DFT results

Q: What does r2SCAN give for chalcopyrite-type AgFeS₂?
A: The largest local magnetic moment (spin contribution) is 3.475 μB.

Task: estimate the r2SCAN+SOC result for a neutral missing C atom in Ti₃GaC [Pm3̄m] (40-atom host supercell).
Answer: mean density of states in a window of roughly ±0.4 eV centred on EF 0.719 states/eV per atom

Q: What does HSEsol give for a sheet of GeI2 [P63mc] (2 layers)?
A: The effective mass of electrons is 0.22 m_0.

Task: estimate the PBEsol result for CsVCl₆ [C2/m] (remark: doubtful).
Answer: effective mass of electrons 2.01 m_0

Task: estimate the r2SCAN result for Fe substituting for W in W2B [I4/mcm] (25% Fe).
Answer: mean density of states in a window of roughly ±0.4 eV centred on EF 0.497 states/eV per atom, spin polarization near the Fermi level -15.77 %, total spin moment ms of the cell 1.899 μB and largest local magnetic moment (spin contribution) 2.253 μB

Q: What does HSE06 give for a neutral H vacancy (site 2 of 4) in H4MnPO5F [P-1] (24-atom cell, from the pure elements) (remark: doubtful: it includes the strain energy of another functional's geometry)?
A: The energy of formation is 1.67 eV.

Q: What does r2SCAN give for a neutral missing Al atom (site 2 of 2) in Ga₄Al₂PAs₅ [R3] (48-atom host supercell) (remark: doubtful: the moment doesn't fit the electron count, so bands are partly filled on this k-mesh)?
A: The total spin moment ms of the cell is 2.25 μB and the largest local magnetic moment (spin contribution) is 0.254 μB.

Q: What does EV93 give for a neutral Cu self-interstitial in chalcocyanite (CuSO₄) (48-atom host supercell) (remark: not the ground state; doubtful: the moment doesn't fit the electron count, so bands are partly filled on this k-mesh)?
A: The calculated largest energy gap near the Fermi level is 3.082 eV and the calculated ε(lowest unoccupied) − ε(highest occupied) is 0.000 eV.

Q: What does HSE06 give for the (10-10) surface of Ti2TaCu6 [P6/mmm] (12.6 Å film)?
A: The calculated bandgap is 0.00 eV.

Task: estimate the r2SCAN+rVV10 result for the (100) face of AgCd₂GaSe₄ [I4̄2m] (thickness t = 15.0 Å).
Answer: E_vac − E_CBM 5.00 eV

Task: estimate the PBEsol result for a neutral Sr vacancy in Sr2AuZn4Sn3 [P-4m2] (30-atom cell, from the pure elements).
Answer: energy of formation 3.03 eV

Task: estimate the HISS result for the (112̄0) face of KNCO [R3m] (thickness t = 10.4 Å).
Answer: calculated bandgap 6.13 eV